Calculated properties

Q: What does r²SCAN on HSE06 geometries give for a Si self-interstitial (Si_i) in β-Si3N4 in P63/m (charge +1, spin 1/2, about S6 symmetry, nucleus: N with 3 Si at 1.73 to 1.74 Å, 3.25 Å from the atom with the most spin, mean of 6 alike)?
A: The quadrupole coupling eQVzz/h of ¹⁴N is -2.31 MHz and the net spin on the atom (in its Voronoi cell) is 0.022 electrons.